With HSE06, we obtain for triclinic iridium ditelluride a density of states within about 0.4 eV of the Fermi energy of 0.308 states/eV per atom.

With r2SCAN+SOC, we obtain for Ba$_{2}$Au$_{5}$As$_{3}$ [No. 115] a density of states within about 0.4 eV of the Fermi energy of 0.304 states/eV per atom.

With r2SCAN+D3(BJ), we obtain for $\mathrm{Sb_{Sn}}$ (site 2 of 2) in TaSn$_{4}$Se$_{10}$ [No. 164] (substitution level 1/12) a density of states within about 0.4 eV of the Fermi energy of 0.215 states/eV per atom.

With PBEsol, we obtain for Sn substituting for Bi (site 1 of 2) in AuBi2As [R3m] (25% Sn) a density of states within about 0.4 eV of the Fermi energy of 0.449 states/eV per atom.

Calculations on a neutral Au vacancy (site 1 of 2) in Ba8RhAu4 [R-3m] (26-atom cell) with PBEsol yield a density of states within about 0.4 eV of the Fermi energy of 0.746 states/eV per atom.

Calculations on $\mathrm{Zr_{Hf}}$ in Hf$_{2}$Cr$_{3}$Si [No. 194] (substitution level 1/12) with r²SCAN yield a density of states within about 0.4 eV of the Fermi energy of 0.875 states/eV per atom.

Calculations on Sn substituting for Al in UPd5Al2 [I4/mmm] (12.5% Sn) with PBEsol yield a density of states within about 0.4 eV of the Fermi energy of 1.006 states/eV per atom, a spin polarization around the Fermi energy of 73.82 %, a net μ$_{spin}$ per cell of 8.392 μ_B and a maximum local spin moment of 1.931 μ_B.

Calculations on $\mathrm{O_{C}}$ in Zr$_{3}$CN$_{2}$ [No. 187] (substitution level 1/6) with HSE12s yield a density of states within about 0.4 eV of the Fermi energy of 0.221 states/eV per atom.

With TM, we obtain for Y6RuIn2 [P31m] a density of states within about 0.4 eV of the Fermi energy of 1.216 states/eV per atom.

Calculations on $\mathrm{Zn_{Al}}$ in Sc$_{5}$In$_{2}$Al [No. 69] (substitution level 1/4) with PBEsol (remark: doubtful: it relaxed to a cell whose proportions differ from the given one's by over 8%) yield a density of states within about 0.4 eV of the Fermi energy of 1.188 states/eV per atom.

Calculations on Mn substituting for Al in Ti2AlC MAX phase [P63/mmc] (25% Mn) with r²SCAN yield a density of states within about 0.4 eV of the Fermi energy of 0.426 states/eV per atom, a spin polarization around the Fermi energy of 9.80 %, a net μ$_{spin}$ per cell of 2.91 μ_B and a maximum local spin moment of 3.861 μ_B.

With LDA, we obtain for $\mathrm{As_{Si}}$ (site 4 of 11) in Si$_{11}$C [No. 156] (doped with 9.09% arsenic) a density of states within about 0.4 eV of the Fermi energy of 0.274 states/eV per atom.

Calculations on Hf2ZrRu3Ge2Si [Amm2] with LDA yield a density of states within about 0.4 eV of the Fermi energy of 0.477 states/eV per atom.

Calculations on ScAu$_{8}$Ag$_{2}$ [No. 12] with PBEsol yield a density of states within about 0.4 eV of the Fermi energy of 0.285 states/eV per atom, a polycrystalline shear modulus in the Voigt-Reuss-Hill approximation of 41.85 GPa, a Young's modulus E in the Hill approximation of 115.1 GPa, a Poisson's ratio (Hill) of 0.376, a polycrystalline longitudinal elastic wave velocity v$_{l}$ of 3.596 km s⁻¹ and a polycrystalline transverse sound velocity of 1.605 km s⁻¹.

With HSE06, we obtain for La$_{3}$PdCu$_{3}$ [No. 5] a density of states within about 0.4 eV of the Fermi energy of 0.669 states/eV per atom.

With v2-sregTM, we obtain for TiTa$_{2}$Si$_{2}$Ge$_{4}$ [No. 5] a density of states within about 0.4 eV of the Fermi energy of 0.288 states/eV per atom.

Calculations on Cu substituting for Au in Au12Ge [Im-3] (8.33% Cu) with PBEsol+D3 yield a density of states within about 0.4 eV of the Fermi energy of 0.335 states/eV per atom.

Calculations on WRu2 [I41/amd] with WC yield a density of states within about 0.4 eV of the Fermi energy of 0.816 states/eV per atom.

With r2SCAN+SOC, we obtain for Sc$_{2}$IrO$_{6}$ [No. 136] a density of states within about 0.4 eV of the Fermi energy of 0.481 states/eV per atom.

With LDA, we obtain for CaInGe [No. 194] a density of states within about 0.4 eV of the Fermi energy of 0.209 states/eV per atom.

Calculations on Fe substituting for Pt (13-fold site) in Mg5Pt6Al [Immm] (1 in 12) with LDA yield a density of states within about 0.4 eV of the Fermi energy of 0.347 states/eV per atom, a spin polarization around the Fermi energy of -30.62 %, a net μ$_{spin}$ per cell of 2.09 μ_B and a maximum local spin moment of 2.340 μ_B.

Calculations on Hf$_{2}$Ti$_{3}$Si$_{4}$ [No. 14] with LDA yield a density of states within about 0.4 eV of the Fermi energy of 0.612 states/eV per atom.

With LDA, we obtain for Hf substituting for Zr in ZrNbV4 [F-43m] (1 in 4) a density of states within about 0.4 eV of the Fermi energy of 1.571 states/eV per atom.

With MS-PBEl, we obtain for $\mathrm{v_{As}}^{0}$ (next to 3 Os and 6 Zr) in ZrOsAs [No. 157] (supercell of 27 atoms) a density of states within about 0.4 eV of the Fermi energy of 0.411 states/eV per atom.

With r2SCAN+rVV10, we obtain for Pb substituting for Sb in Hf6GaSb2 [P-62m] (1 in 6) a density of states within about 0.4 eV of the Fermi energy of 0.362 states/eV per atom.

Calculations on $\mathrm{v_{Sn}}^{0}$ (site 2 of 2) in SnSi$_{3}$ [No. 156] (supercell of 32 atoms) with r²SCAN (remark: doubtful: a label or description may not fit the structure that was computed) yield a density of states within about 0.4 eV of the Fermi energy of 0.124 states/eV per atom.

With PBEsol, we obtain for $\mathrm{Hf_{Nb}}$ (site 2 of 2) in NbRh [No. 51] (substitution level 1/12) a density of states within about 0.4 eV of the Fermi energy of 0.882 states/eV per atom.

With LDA, we obtain for Fe3Al [Fm-3m] a density of states within about 0.4 eV of the Fermi energy of 1.145 states/eV per atom, a spin polarization around the Fermi energy of -20.90 % and a maximum local spin moment of 2.313 μ_B. As measured, it has an ordered moment of 1.46 μB (D03, for Fe, 298 K, A site, neutron diffraction).

Calculations on $\mathrm{Ge_{Sn}}^{0}$ in Sr$_{2}$SnGe$_{2}$ [No. 127] (supercell of 30 atoms) with PBEsol (remark: doubtful: the cell's symmetry or starting geometry may have kept it from a lower structure) yield a density of states within about 0.4 eV of the Fermi energy of 0.455 states/eV per atom.

With r²SCAN, we obtain for $\mathrm{Se_{Sb}}$ (site 3 of 3) in Ga$_{4}$AlSb$_{5}$ [No. 22] (substitution level 1/15) a density of states within about 0.4 eV of the Fermi energy of 0.363 states/eV per atom.

With HSE12s, we obtain for $\mathrm{Mg_{i}}^{0}$ in Mg$_{4}$In$_{4}$Sn [No. 139] (supercell of 27 atoms) a density of states within about 0.4 eV of the Fermi energy of 0.339 states/eV per atom.

With r²SCAN, we obtain for $\mathrm{v_{Sn}}^{0}$ (4-fold site) in La$_{2}$Rh$_{4}$CuSn$_{3}$ [No. 115] (supercell of 30 atoms) a density of states within about 0.4 eV of the Fermi energy of 0.533 states/eV per atom.